crystal, system, functional, remark, result
molecular O2 interstitial defect in low-density a-InGaZnO4 (5.53 g/cc), "at the edge of a void, where it stays an S = 1 O2 molecule at net charge 0, neither O attached to a metal atom", DD-PBE0, "a learned potential made the glass; not checked against measurements, and a related check on crystals missed; one site in one model; includes a lasting rearrangement of the glass", effective correlation energy U 0.80 eV
an O vacancy near the interface of SiO2 on 4H-SiC(11-20), "0.6 Å into the amorphous SiO2 from interface 1, at a site bonded to 2 Si", r2SCAN, one site in one model; the same calculation in HSE06 missed its lab check, effective correlation energy U (charge +1) 0.49 eV